Computed values

vanadium lithium copper carbide (V4LiCuC2) (P-6m2, #187), with the lattice vectors of V4AuCuC2; WC; density of electronic states g(E) within roughly 0.2 eV on either side of the Fermi level: 0.813 states/eV per atom
lead telluride (PbTe3) (P4/mmm, #123); DFT-LDA (remark: doubtful); density of electronic states g(E) within roughly 0.2 eV on either side of the Fermi level: 0.434 states/eV per atom; avg. Fermi velocity vF: 10.40 10⁵ m/s
GeSi5C2 (Amm2, #38), P = 1.5 GPa; HSE; density of electronic states g(E) within roughly 0.2 eV on either side of the Fermi level: 0.043 states/eV per atom
intermetallic Zr4CdGa (I422, #97), uniaxial strain ∥ [110]: -2%; HSEsol+SOC; density of electronic states g(E) within roughly 0.2 eV on either side of the Fermi level: 0.742 states/eV per atom; energy relative to the unstrained structure: 3.587 meV per atom; longitudinal stress in uniaxial tension (+) or compression (−): -2.199 GPa
TaCr2SiC4 (P3m1, #156), P = 4.5 GPa; v2-sregTM; density of electronic states g(E) within roughly 0.2 eV on either side of the Fermi level: 0.288 states/eV per atom; spin polarization near the Fermi level: -12.80 %; highest spin moment of any atom: 1.888 Bohr magnetons
intermetallic Ru3Al (Fm-3m, #225); revTPSS; density of electronic states g(E) within roughly 0.2 eV on either side of the Fermi level: 0.802 states/eV per atom; avg. Fermi velocity vF: 2.444 10⁵ m/s; spin polarization near the Fermi level: -19.38 %; highest spin moment of any atom: 0.931 Bohr magnetons
strontium nickel ruthenium germanide (SrNiRuGe2) (I-4m2, #119), (001) biaxial strain, ε = +1.5%; GGA-PBEsol; density of electronic states g(E) within roughly 0.2 eV on either side of the Fermi level: 0.455 states/eV per atom; energy relative to the unstrained structure: 4.677 meV per atom; ⟨σ∥⟩ (tension positive): 2.631 GPa
SnSiC (P-3m1, #164), with the lattice vectors of GeSiC; HSE; density of electronic states g(E) within roughly 0.2 eV on either side of the Fermi level: 0.042 states/eV per atom
Cu3Sn (Pm-3m); mBEEF; density of electronic states g(E) within roughly 0.2 eV on either side of the Fermi level: 0.272 states/eV per atom; avg. Fermi velocity vF: 11.13 10⁵ m/s
AlBAsSb (Pmm2, #25), uniaxial strain ∥ [001]: +3%; r²SCAN; density of electronic states g(E) within roughly 0.2 eV on either side of the Fermi level: 0.052 states/eV per atom; energy relative to the unstrained structure: 7.723 meV per atom; longitudinal stress in uniaxial tension (+) or compression (−): 4.005 GPa
Pt2SSe2Te (P3m1, #156); optB86b-vdW; density of electronic states g(E) within roughly 0.2 eV on either side of the Fermi level: 0.249 states/eV per atom
TaNiCo4 (F-43m); WC; density of electronic states g(E) within roughly 0.2 eV on either side of the Fermi level: 1.745 states/eV per atom; spin polarization near the Fermi level: -66.27 %; highest spin moment of any atom: 1.054 Bohr magnetons
intermetallic SrMgAgSn2 (I-4m2, #119); AM05; density of electronic states g(E) within roughly 0.2 eV on either side of the Fermi level: 0.219 states/eV per atom; Hill shear modulus: 26.88 GPa; VRH-averaged elastic modulus E: 68.62 GPa; C11: 83.78 GPa; C12: 30.21 GPa; C13: 34.26 GPa
intermetallic Sr2RuGa (R3m, #160); GAM; density of electronic states g(E) within roughly 0.2 eV on either side of the Fermi level: 0.882 states/eV per atom
intermetallic LaGa6Al (P4/mmm, #123); optB88-vdW (remark: doubtful); density of electronic states g(E) within roughly 0.2 eV on either side of the Fermi level: 0.360 states/eV per atom
Ta3In (P4/mmm), +1.2% biaxial strain in the (100) plane; mBEEF; density of electronic states g(E) within roughly 0.2 eV on either side of the Fermi level: 0.525 states/eV per atom; avg. Fermi velocity vF: 3.673 10⁵ m/s; energy relative to the unstrained structure: 3.479 meV per atom; ⟨σ∥⟩ (tension positive): 2.683 GPa